First-principles data

* crystalline Mo3W on amorphous ZrO2 with 7 O/nm² between them: r2SCAN (remark: a learned potential made the glass; this method failed its lab check) metal gate effective work function 4.198 eV
* B20 PdGa(100)/thortveitite-type In2Si2O7(010) junction: r2SCAN+rVV10 (remark: this method failed a lab check: work of separation) ideal work of separation (W_sep) 1.55 J/m²